First-principles data

According to r2SCAN, YTi<sub>2</sub>Ir<sub>3</sub> (space group P4/mmm, No. 123) has a closest Ti–Ir contact distance of 2.59 Å and an Y–Y nearest-neighbor distance of 3.06 Å. According to r2SCAN, Ba2RhPtGa6 (space group R-3m) has a magnitude of the Ga quadrupole coupling constant of 40.1 MHz and a highest nuclear quadrupole resonance frequency of gallium of 21.1 MHz. According to r²SCAN+U, BaMnVF<sub>7</sub> (space group C2/c, No. 15) has a closest V–F contact distance of 1.92 Å, a closest Mn–F contact distance of 2.03 Å and a closest Ba–F contact distance of 2.63 Å. At the r²SCAN+rVV10 shifted to the HSE06 gap level, RaSr<sub>2</sub>Te<sub>3</sub> (space group P-3m1, No. 164) shows a refractive index n (λ → ∞) of 2.32, an ε<sub>∞</sub> of 5.37, a RI at 589 nm of 2.49, a double refraction at long wavelengths of 0.012, a Δn at 589 nm of 0.021 and a direct optical absorption onset E<sub>onset</sub> at 1 μm⁻¹ of 3.01 eV. At the r2SCAN level, K3Tb2YO6 (space group C2/m) shows an average electron effective mass of 0.68 m_e. At the r2SCAN level, Ti<sub>2</sub>Ru (space group Cmcm, No. 63) shows a 11 component of the elastic stiffness tensor in Voigt notation of 337 GPa, a 12 component of the elastic stiffness tensor in Voigt notation of 109 GPa, a 13 component of the elastic stiffness tensor in Voigt notation of 89.1 GPa, a 22 component of the elastic stiffness tensor in Voigt notation of 301 GPa, a 23 component of the elastic stiffness tensor in Voigt notation of 127 GPa and a 33 component of the elastic stiffness tensor in Voigt notation of 295 GPa. At the r2SCAN level, BaC<sub>8</sub> (space group P6/mmm, No. 191) shows a shear modulus of 87.7 GPa, a Young's modulus (Y) of 218 GPa, a Poisson's ratio ν of 0.24, a mass per unit volume of 3.44 g cm⁻³, a hydrostatic bulk modulus of 95.6 GPa and a universal anisotropy index (5G_V/G<sub>R</sub> + K<sub>V</sub>/K<sub>R</sub> − 6) of 24. At the r²SCAN+U+rVV10 level, Tl2VCl6 (space group I4/mmm) shows a magnetic moment at the V site of 0.98 μ_B.